According to DFT (PBEsol), the band of the bend of OH bonded to Si (mixed with the Si-O stretch of OH bonded to Si; motion of the slab's own bonds; 5 modes per cell) at the reacting site after the step Hf-O-H* + ZrCl4 → Hf-O-ZrCl3* + HCl (earlier: HfCl4 binds at O-H and loses Cl as HCl, then H2O replaces the grafted group's Cl with OH, releasing HCl (three times)) on (101) surface of α-cristobalite SiO2 with 4.9 Q³ silanols/nm² (cell area 1.6 nm²) (remark: not checked against measurements; the product may have lower forms; rough, from few k-points) has an infrared intensity (per cell, summed over both in-plane directions) of 690 km/mol.